Calculated properties

Formula  Space group  Method  D(E) averaged from about 0.4 eV below to about 0.4 eV above E_F [states/eV per atom]  Second-order elastic constant C11 [GPa]  Second-order elastic constant C12 [GPa]  Second-order elastic constant C13 [GPa]  Second-order elastic constant C33 [GPa]  Second-order elastic constant C44 [GPa]
Sn3As4 (tin arsenide)  P63/m, no. 176  PBE  0.300  40.56  22.90  20.03  58.50  -1.00